Calculated properties

When ordered Hg0.5Zn0.5Te [R3m] is calculated with MACE-MPA-0 (machine-learned potential), the min. optical phonon freq. at Γ (imag. as negative) is 22.36 cm-1.
We ran DFT (r2SCAN) on AuGeSb [P213] and found that its min. optical phonon freq. at Γ (imag. as negative) is 60.31 cm-1.
When Sc2AsN [P4/mmm] is calculated with DFT (r2SCAN), the min. optical phonon freq. at Γ (imag. as negative) is -227.6 cm-1.
When CaAg2S2 (calcium silver sulfide) [P-3m1] is calculated with DFT (r2SCAN), the min. optical phonon freq. at Γ (imag. as negative) is 78.74 cm-1.